First-principles data

Q: What does HSEsol give for TiV$_5$Pd$_3$ (Fmm2) (remark: doubtful: it includes the strain energy of another functional's geometry)?
A: The energy of mixing from Ti2Pd and V2Pd in the I4/mmm structure is 9.225 meV/atom.